First-principles data

ordered Hf0.5Zr0.5I4 (space group #2) by DFT-r2SCAN -> atomic volume 43.9 Å³ per atom
MoGa2O6 (space group #60) by r2SCAN+rVV10 -> atomic volume 10.1 Å³ per atom
Ni3Cu7Ge2 (space group P-3m1) by DFT-r2SCAN -> atomic volume 11.7 Å³ per atom
Ti3Ge2N6 (space group #166) by DFT-r2SCAN -> atomic volume 10.7 Å³ per atom
Zr16Te31 (space group #156) by DFT-r2SCAN -> atomic volume 33.4 Å³ per atom
Zr7WB16 (space group P6/mmm) by DFT-r2SCAN -> atomic volume 10.0 Å³ per atom
Mg7RuMo16O56 (space group P1) by DFT-HSE06 -> atomic volume 16.4 Å³ per atom
ZrScC (space group #216) by DFT-r2SCAN -> atomic volume 17.4 Å³ per atom
Tl2Hf5B8 (space group #166) by DFT-r2SCAN -> atomic volume 12.6 Å³ per atom
AlSi2B4O6N4H (space group #2) by HSEsol -> atomic volume 10.4 Å³ per atom
Mo3ON (space group #164) by DFT-r2SCAN -> atomic volume 12.4 Å³ per atom
LiCuP2N4 (space group P2221) by DFT-r2SCAN -> atomic volume 9.4 Å³ per atom